Computed values

r2SCAN+rVV10 with HSE06 band edges gives a hexagonal Hf₅Al₃N(10-10)/cubic ZrOS(110) stack (remark: this method failed a lab check: a barrier's change between two metals on one substrate) an electron Schottky barrier of 0.41 eV and a hole Schottky barrier of 3.07 eV.
r2SCAN+rVV10 with HSE06 band edges predicts that P63mc AlN(10-10) on P63mc ZnO(10-10) has a valence-band offset (AlN minus ZnO) of 0.13 eV and a conduction-band offset (AlN minus ZnO) of 3.25 eV. Measurements on the interface of AlN with ZnO find a valence band offset of 0.4 eV (in size, film, ZnO grown by plasma-enhanced MBE, XPS) and a conduction band offset of 3.3 eV (AlN's edge is the higher, film, ZnO grown by plasma-enhanced MBE, XPS).
r2SCAN predicts that the AlN(0001)–TiPdGe interface has a γ_int of 1.91 J/m2.
r2SCAN with HSE06 band edges predicts that the N-terminated diamond(001)–Au interface (remark: this method failed its lab check) has an electron Schottky barrier of 3.45 eV and a hole Schottky barrier of 1.85 eV.